At the r2SCAN meta-GGA level, Sc2O2Se (P-3m1) shows an enthalpy of formation of -3.22 eV atom⁻¹.